When high-temperature hexagonal CsCuCl₃ (space group P6₃/mmc) (external pressure of 3 GPa) is calculated with PBE, the net magnetization is 0.20 Bohr magnetons per atom.
We ran LDA+U on TiAlI₆ (space group R3) (fixed TiCrI₆ cell) and found that its net magnetization is 0.12 Bohr magnetons per atom.
When YNi₃Al₄O₁₂ (space group Im3̄) is calculated with PBE+U, the net magnetization is 0.05 Bohr magnetons per atom.
We ran PBE on Ru₂Co₃Ni₃ (space group P4̄m2) (fixed Fe₂Co₃Ni₃ cell) and found that its net magnetization is 0.82 Bohr magnetons per atom.
We ran r²SCAN on TaMnRuAl (space group F4̄3m) ((001)-plane biaxial strain: -0.5%) and found that its net magnetization is 0.25 Bohr magnetons per atom.
We ran r²SCAN on BiCrNi₂O₆ (space group Ama2) and found that its net magnetization is 0.00 Bohr magnetons per atom.
When sarcopside-type Ni3P2O8 (space group P21/c) is calculated with LAK, the net magnetization is 0.46 Bohr magnetons per atom.
When VMoSeTe₃ (space group P3m1) is calculated with r²SCAN, the net magnetization is 0.16 Bohr magnetons per atom.
When V₂NbMoO₈ (space group Cmmm) is calculated with PBE, the net magnetization is 0.31 Bohr magnetons per atom.
When LuCo₂F₈ (space group I4̄2m) is calculated with r²SCAN, the net magnetization is 0.00 Bohr magnetons per atom.
When FeCo₂Mn (space group C2/m) (fixed FeCo₂Pd cell) is calculated with PBEsol, the net magnetization is 2.19 Bohr magnetons per atom.
We ran RPBE on KTi2TaO6 (space group P4mm) (on the lattice of KSc2TaO6) and found that its net magnetization is 0.16 Bohr magnetons per atom.
When CsFeCrF₆ (space group Imma) is calculated with PBE+U, the net magnetization is 0.00 Bohr magnetons per atom.
When RhMn (space group P4/mmm) is calculated with WC (remark: not the ground state), the net magnetization is 0.57 Bohr magnetons per atom.
We ran LDA (VWN) on ErNbC2 (space group R-3m) and found that its net magnetization is 0.69 Bohr magnetons per atom.
When an isolated sheet of Hf₂VSnS₈ is calculated with PBEsol, the net magnetization is 0.08 Bohr magnetons per atom.
When Fe₂Co₇Ni (space group P3m1) is calculated with PBE, the net magnetization is 1.68 Bohr magnetons per atom.
We ran AM05 on CoCu (space group P6₃/mmc) ((0001)-plane biaxial strain: +1%) and found that its net magnetization is 0.76 Bohr magnetons per atom.
We ran PBEsol on TaCo₇ (space group P4/mmm) (fixed MnCo₇ cell) and found that its net magnetization is 1.00 Bohr magnetons per atom.
We ran PBEsol on hexagonal YFeO₃ (space group P6₃/mmc) (+4.5% biaxial (0001) strain at constant perpendicular cell length) (remark: not the ground state) and found that its net magnetization is 0.88 Bohr magnetons per atom.
When Fe₅Co₃Ni₂ (space group Cmmm) ((001)-plane biaxial strain: -1%) is calculated with PBE, the net magnetization is 1.88 Bohr magnetons per atom.
When Ba2FeTaO6 (space group P4/mmm) (+3% biaxial strain in the (001) plane) is calculated with PBEsol (remark: not the ground state), the net magnetization is 0.44 Bohr magnetons per atom.
When DyFeCo₄ (space group P6̄m2) ((0001)-plane biaxial strain: -1%) is calculated with PBEsol, the net magnetization is 2.11 Bohr magnetons per atom.
When YCrO₃ (space group Pm3̄m) (fixed YTiO₃ cell) is calculated with PBEsol, the net magnetization is 0.60 Bohr magnetons per atom.
When CdMnO₂ (space group R3̄m) ((0001)-plane biaxial strain: +0.75%) is calculated with revPBE (remark: not the ground state), the net magnetization is 1.24 Bohr magnetons per atom.
We ran PBE on MnFeCo₃Ni₃ (space group R3̄m) and found that its net magnetization is 1.42 Bohr magnetons per atom.
When CrPCl (space group P6̄m2) is calculated with LDA, the net magnetization is 0.68 Bohr magnetons per atom.
We ran SCAN on KTiS₂ (space group R3̄m) and found that its net magnetization is 0.25 Bohr magnetons per atom.
We ran r²SCAN on Li2ScMnF7 (space group Imma) and found that its net magnetization is 0.00 Bohr magnetons per atom.
When GeNi₂O₄ (space group I4̄2m) (fixed GeCu₂O₄ cell) is calculated with PBE (remark: doubtful), the net magnetization is 0.02 Bohr magnetons per atom.
We ran PBE on MnFePtNi (space group Pmm2) (+3% biaxial (010) strain at constant perpendicular cell length) (remark: doubtful) and found that its net magnetization is 0.00 Bohr magnetons per atom.
When B20 MnSi ((001)-plane biaxial strain: -1.6%) is calculated with PBEsol, the net magnetization is 0.42 Bohr magnetons per atom. In the lab, unstrained MnSi (B20, P213) shows a saturation moment per atom of 0.2 μB (spontaneous moment per Mn; helimagnetic in zero field).